DFT results

1. RuCl2F in Immm: r2SCAN+rVV10 monolayer total magnetic moment 1 μB per formula unit, out-of-plane distance between a layer's outermost nuclei 3.18 Å, layer-to-layer distance in the crystal 5.47 Å, shortest interlayer contact distance d_min 3.52 Å